{"formula": "Cu₆Ca₂P₅", "sg": "No. 139", "case": "tellurium substitutional on phosphorus (site 1 of 3), 20% Te doping", "xc": "r2SCAN+rVV10", "mean density of states in a window of roughly ±0.4 eV centred on E_F [states/eV per atom]": 0.290}
{"formula": "Pd", "sg": "No. 225", "case": "substitutional zinc impurity, 1 out of 27", "xc": "GGA-PBE", "remark": "doubtful: the average over energy may be far from the value at the Fermi level itself, and can even change the other way", "mean density of states in a window of roughly ±0.4 eV centred on E_F [states/eV per atom]": 1.462}
{"formula": "MoW₄N₅", "sg": "No. 187", "case": "carbon substitutional on nitrogen (site 1 of 3), 1 out of 20", "xc": "optB88-vdW", "remark": "doubtful: the cells may differ in a second way, such as a distortion that only some of them made, so their differences needn't come from the stated change", "mean density of states in a window of roughly ±0.4 eV centred on E_F [states/eV per atom]": 0.514}
{"formula": "Ni₁₇Th₂", "sg": "No. 194", "case": "neutral missing nickel atom (10-fold site), 38 atoms per supercell", "xc": "r²SCAN", "mean density of states in a window of roughly ±0.4 eV centred on E_F [states/eV per atom]": 1.057, "degree of spin polarisation around E_F [%]": -61.38, "net spin magnetization integrated over the cell [μ_B]": 14.49, "maximum local spin moment [μ_B]": 0.622}